Computed values

crystal	space group	system	theory	result
FePd2Ni5 intermetallic	Pbam, no. 55	neutral Fe vacancy defect, 32-atom cell	PBEsol+DMFT	largest long-lived d-shell local moment in the paramagnetic state 2.774 Bohr magnetons; maximum instantaneous local moment of a d shell 2.925 Bohr magnetons
Ru2CuO6	P42/mnm	(100) surface, 4.5 Å film	PBEsol+DMFT	largest long-lived d-shell local moment in the paramagnetic state 0.505 Bohr magnetons; maximum instantaneous local moment of a d shell 1.672 Bohr magnetons; quasiparticle mass enhancement factor m*/m_b 1.641
HfPtNi4 intermetallic	F-43m, no. 216	neutral Hf vacancy defect, 24-atom cell	PBEsol+DMFT	largest long-lived d-shell local moment in the paramagnetic state 0.287 Bohr magnetons; maximum instantaneous local moment of a d shell 1.037 Bohr magnetons
MoCs2OCl5	I4mm, no. 107	(100) facet, 3.6 Å film	PBEsol+DMFT	largest long-lived d-shell local moment in the paramagnetic state 0.944 Bohr magnetons; maximum instantaneous local moment of a d shell 1.734 Bohr magnetons
alpha-NiMoO4	C2/m	Si substituting for Ni (site 2 of 2), 1 in 4	PBEsol+DMFT	largest long-lived d-shell local moment in the paramagnetic state 1.828 Bohr magnetons; maximum instantaneous local moment of a d shell 1.893 Bohr magnetons
pyrite-type MgO2	-	Co dopant on a Mg site, 1 in 16	PBEsol+DMFT	largest long-lived d-shell local moment in the paramagnetic state 2.872 Bohr magnetons; maximum instantaneous local moment of a d shell 2.899 Bohr magnetons
In2CrAlO6	R3	F substituting for O (site 2 of 2), 16.7% F	PBEsol+DMFT	largest long-lived d-shell local moment in the paramagnetic state 3.863 Bohr magnetons; maximum instantaneous local moment of a d shell 3.921 Bohr magnetons
titanium chromium nitride Ti3CrN4	Cmmm, no. 65	-	PBEsol+DMFT	largest long-lived d-shell local moment in the paramagnetic state 1.473 Bohr magnetons; maximum instantaneous local moment of a d shell 2.224 Bohr magnetons; quasiparticle mass enhancement factor m*/m_b 2.673
CrRh2 intermetallic	P6_3/mmc, no. 194	-	PBEsol+DMFT	largest long-lived d-shell local moment in the paramagnetic state 0.312 Bohr magnetons; maximum instantaneous local moment of a d shell 2.075 Bohr magnetons; quasiparticle mass enhancement factor m*/m_b 1.266
CoAl intermetallic	P3m1, no. 156	(11-20) facet, 4.0 Å film	PBEsol+DMFT	largest long-lived d-shell local moment in the paramagnetic state 1.160 Bohr magnetons; maximum instantaneous local moment of a d shell 1.691 Bohr magnetons; quasiparticle mass enhancement factor m*/m_b 3.142
MnAl2	Fddd	(010) surface, 5.9 Å film	PBEsol+DMFT	largest long-lived d-shell local moment in the paramagnetic state 2.702 Bohr magnetons; maximum instantaneous local moment of a d shell 3.016 Bohr magnetons
RuPt12Pd3 intermetallic	P4/mmm, no. 123	-	PBEsol+DMFT	largest long-lived d-shell local moment in the paramagnetic state 0.403 Bohr magnetons; maximum instantaneous local moment of a d shell 1.646 Bohr magnetons